* Nb5Te2 in No. 139, (001)-plane biaxial strain: +2%: r2SCAN+D3(BJ) calculated band gap 0.00 eV
* ordered CaAgBiSe1.5S1.5 in No. 6, in the Sr2Ag2Bi2Se3S3 lattice: DFT-r2SCAN calculated band gap 1.17 eV
* Pt2Ni3Co5 in No. 38, shear strain of +6.75% between the [010] and [001] directions: HSEsol calculated band gap 0.00 eV
* Rb2TeCl4Br2 in No. 139, -1.6% [110] uniaxial strain: GLLB-SC calculated band gap 3.64 eV